Simulation summary

LaOsAl4 in Pmma, orthorhombic
functional: rMS-RPBEl
DOS near EF (about ±0.4 eV): 0.404 states/eV per atom

C14H24N2NiO15P4 in C2/c, -1% biaxial strain in the (001) plane
functional: N12-SX
magnetic moment: 0.03 Bohr magnetons per atom